Calculated properties

- Ga1 Hg2 V1 (P4/mmm): PET-OMat-S (machine-learned potential) elastic constant C44 28.82 GPa, Poisson's ratio (Hill average) 0.324, longitudinal speed of sound in a polycrystal 2.749 km/s, transverse speed of sound in a polycrystal 1.404 km/s, elastic Debye temperature 176.9 K
- Bi2 Ge1 Se5 Sn1 (010) (Cm), 11.6 Å film: HSE06 ionization potential 5.0 eV
- Ge1 Si3 W2 (010) (Amm2), 4.6 Å film: GGA-PBEsol surface energy 2.3 J/m2
- Fe1 Rh1 Ti4 (110) (P4/mmm), 8.5 Å film: HSE06 work function 4.3 eV